compound  space group  system  method  remark  result
cubic zinc-blende GaN with Ti substituted on 18.8% of the cation sites and 6.25% of the cation sites left vacant for charge compensation  -  zero external stress, random alloy modelled by one Ga$_{36}$Ti$_{9}$N$_{48}$ SQS  DFT (r2SCAN)  not checked against measurements  lattice constant a 4.523 Å
bare Cu(111)  -  Ti atom (bonded to 4 Br, and to 3 Cu of the surface) of intact adsorbed TiBr4, coverage 1.14 per nm²  PBEsol ΔSCF on r2SCAN+rVV10 geometries  not checked against measurements; less sure for a transition metal in a compound  core-level Ti 2p3/2 binding-energy shift (relative to Ti bonded to 4 Br in gaseous TiBr4, after adding the adsorbate-free surface's work function) -4.04 eV
*CH$_{3}$CH$_{2}$C → *CH$_{3}$CHC + *H over Pt(111)  -  -  optB88-vdW//rev-vdW-DF2  not checked against measurements  reaction energy (each species adsorbed separately) 0.32 eV
gas-phase dissociative electron attachment e⁻ + MgCp(SH) → MgCp + SH⁻  -  -  PBE0-D3(BJ)//ωB97X-D3(BJ)  not checked against measurements  thermochemical threshold energy at 0 K 1.35 eV
a-InGaO (In:Ga = 1:5)  -  O atom (bonded to 3 Ga; 2.87 Å from the defect) at an O vacancy (charge 0; the missing O was bonded to 1 In and 3 Ga; nearest metals Ga at 1.3 Å, In at 2.2 Å, Ga at 2.4 Å, Ga at 3.0 Å and In at 3.5 Å)  DFT (r2SCAN)  not checked against measurements; a learned potential made the glass; with the core hole its sign may differ  initial-state O 1s binding-energy shift (relative to its element's mean in the defect-free film) 0.41 eV; initial-state O 1s binding-energy shift (relative to the same atom without the defect) 0.30 eV
single germanium vacancy near the boundary between SiO$_{2}$ and (001) Si$_{0.75}$Ge$_{0.25}$ pseudomorphically strained to silicon  -  depth in Si$_{0.75}$Ge$_{0.25}$ = 2.1 Å relative to interface 1, first-shell neighbours 1×Ge, 3×Si  hybrid DFT (HSE06)  one site in one model  net spin moment (charge state -1) 1 μB; shortest distance across the vacancy, Si-Si (charge state -1) 2.56 Å; largest Hirshfeld spin of one atom, on Si (charge state -1) 0.47 μB
amorphous mixed oxide of indium, gallium and zinc in the atomic proportions 3:1:1  -  Ga atom (bonded to 4 O; 3.81 Å from the defect) at interstitial H (charge -1; as a hydroxyl; nearest metals Zn at 2.3 Å, Zn at 2.5 Å, In at 2.5 Å, In at 2.8 Å and Ga at 3.0 Å)  LAK on r2SCAN geometries  such values missed their lab check; a learned potential made the glass; metals trap two of the electrons, and in HSE06 such forms are almost never as stable as charge +1; includes a lasting rearrangement of the glass  quadrupole coupling C_Q of ⁷¹Ga -9.9 MHz
YSi  Cmcm  off-center Cl on Y's site  PBEsol + defect scattering theory  not checked against measurements  residual resistivity in the dilute limit (averaged over directions) 61.3 μΩ cm per at.%
Mo(NtBu)2(NMe2)2 adsorbed on Si0.5Ge0.5(100)-(2×1), with one H on each dimer atom  -  molecular adsorption, coverage 0.41 nm⁻²  r2SCAN+rVV10  not checked against measurements; one random arrangement of the alloy  adsorption energy (negative if bound) -0.71 eV
a-SiO$_{2}$ with OH coverage of 4.1 nm⁻²  -  C atom (in C6H16N, which has no bond to the surface; bonded to 2 H, N and C; one of 3 alike) of reacted NEt3 (turned into C6H16N (with H from the slab, with no bond to the surface)), adsorption density 0.69 nm⁻²  r2SCAN+rVV10  one small patch, and a learned potential made the glass; the surface is metastable, as it has a lower form; other products may be lower  bond length C-H 1.09 Å; bond length C-N 1.50 Å; bond length C-C 1.51 Å; height above the adsorbate-free surface's top heavy atom -1.3 Å
vapor-phase conversion of SiH$_{3}$N(CH$_{3}$)$_{2}$ and Al(CH$_{3}$)$_{3}$ into SiH$_{2}$(CH$_{3}$)(N(CH$_{3}$)$_{2}$) and AlH(CH$_{3}$)$_{2}$ via exchange of ligands  -  -  ωB97M-V//ωB97X-D3(BJ)  not checked against measurements  reaction enthalpy at 298 K -3.4 kJ/mol; Gibbs energy of reaction at 100 °C and 1 bar -2.5 kJ/mol; Gibbs energy of reaction at 200 °C and 1 bar -2.2 kJ/mol; Gibbs energy of reaction at 300 °C and 1 bar -1.9 kJ/mol; Gibbs energy of reaction at 400 °C and 1 bar -1.7 kJ/mol
diamond cubic Si  -  substitutional tellurium impurity next to a substitutional boron impurity (Te$_{\mathrm{Si}}$–B$_{\mathrm{Si}}$), charge-state-specific ground-state geometry  DD-r2SCAN  -  relaxation volume (charge 0) -4.5 Å³; slope of the formation energy with tensile biaxial strain in the (001) plane (charge 0) 35 meV/%; slope of the formation energy with tensile strain under uniaxial stress along [110] (charge 0, minimum over orientations) 10 meV/%; slope of the formation energy with tensile strain under uniaxial stress along [110] (charge 0, maximum over orientations) 24 meV/%